Crystal  Symmetry  Case  Theory  Remark  Electron affinity [eV]
tetragonal ClCsITl  P4mm, No. 99  (110) face, film 3.5 angstroms in thickness  GGA-PBE  -  2.06
monoclinic Mo2S3Se  C2/m, No. 12  free-standing 2D crystal, 1 ML  rev-vdW-DF2  doubtful  4.04
AsIn  -  (110)-oriented film, roughly 9 angstroms thick  HSEsol  -  3.87
GaTe  -  free-standing 2D crystal  optB88-vdW  -  3.69